Within r²SCAN, sodium cyanate (#8) is found to have a magnetic moment of 0.00 μB/atom.
Within r²SCAN, MoMnB2 (I41md) (no spin) is found to have a volume per atom of 9.2 Å^3/atom.
Within r²SCAN+rVV10, rubidium hexafluoroantimonate (#148) is found to have a density ρ of 4.35 g/cm3, a signed distance to the hull of all other phases (positive above) of -271 meV atom⁻¹ and a cohesion energy of 3.95 eV per atom.
Ga2Na (#74) was studied in r²SCAN, where its calculated energy band gap equals 0.00 eV.
NiCoMn2As2 (#115) was studied in r²SCAN, where its formation energy equals -0.33 eV per atom.
Si3Br7 (#2) was studied in r²SCAN+D4, where its density ρ equals 3.45 g/cm3 and its signed distance to the hull of all other phases (positive above) equals 168 meV atom⁻¹.
ScHfFe4 (P63mc) was studied in r²SCAN, where its formation energy equals -0.20 eV per atom.
GaAuMg (#189) was studied in r²SCAN, where its density ρ equals 9.11 g/cm3, its signed distance to the hull of all other phases (positive above) equals -41 meV atom⁻¹, its cohesion energy equals 3.10 eV per atom and its D(EF) equals 0.27 per eV per atom.
Within HSE06+D3, KSn2Cl5 (I4/mcm) is found to have a magnetic moment of 0.00 μB/atom.
MnTaP (#62) (double counting: fixed, kelvin: 600) was studied in PBEsol+DMFT at 600 K with a fixed double counting, paramagnetic, where its DMFT bandgap Eg in the PM phase equals 0.0 eV, its DMFT mass renormalization equals 2.8, its Sommerfeld constant per formula unit calculated within DMFT equals 35.7 mJ/(mol K²), its DMFT long-time local moment along one axis in the paramagnetic state, maximum over sites equals 1.2 μ_B and its maximum instantaneous local moment along a single axis (DMFT) equals 2.23 μ_B.
BaKSb (#62) was studied in r²SCAN+rVV10, where its density ρ equals 4.10 g/cm3, its signed distance to the hull of all other phases (positive above) equals 46 meV atom⁻¹ and its cohesion energy equals 2.96 eV per atom.
Within r²SCAN+rVV10, TaCuFr2S4 (#5) is found to have a density ρ of 5.45 g/cm3.
Within GGA-PBEsol, Bi3Ti5 (#193) is found to have a density ρ of 9.06 g/cm3 and a D(EF) of 1.07 per eV per atom.
V2Cr3O10 (#14) was studied in r²SCAN+U, where its formation energy equals -2.27 eV per atom.
Within GGA-PBE, Er3O4I (Cmcm) is found to have a formation energy of -3.26 eV per atom.
C3NCl (P21/m) was studied in r²SCAN+D4, where its magnetic moment equals 0.00 μB/atom.
VEuHO2 (#123) was studied in r²SCAN, where its maximum on-site magnetic moment equals 6.65 μ_B, its saturation magnetization equals 0.00 T, its spin polarization ratio at the Fermi energy (absolute value) equals 0.0 % and its energy gain of the FM state over the most stable alternative spin configuration equals -85 meV per magnetic atom.
wolframite-type magnesium molybdate (#13) was studied in r²SCAN+U, where its formation energy equals -2.40 eV per atom. Experiment gives MgMoO4 (C2/m) a formation enthalpy of -2.466 eV/atom (298 K, EMF).
Rb2MnCr2Te5 (P3m1) was studied in r²SCAN+rVV10 (remark: the magnetic order is undecided), where its maximum on-site magnetic moment equals 4.36 μ_B, its saturation magnetization equals 0.42 T and its energy gain of the FM state over the most stable alternative spin configuration equals 0.0 meV per magnetic atom.
Ga4LuYb (#44) was studied in r²SCAN, where its volume per atom equals 19.5 Å^3/atom.
Ni2PbF6 (#225) was studied in r²SCAN+U fit to orders, Monte Carlo, where its Néel point from a spin-model fit to magnetic orders equals 218 K.
Within GGA-PBE, Pt6Rh2B (#225) is found to have a formation energy of -0.01 eV per atom.
Within r²SCAN+rVV10, La2TeCl2 (#166) is found to have a volume per atom of 31.2 Å^3/atom.
Rh2MnNiO6 (#146) was studied in r²SCAN+U, where its volume per atom equals 10.1 Å^3/atom.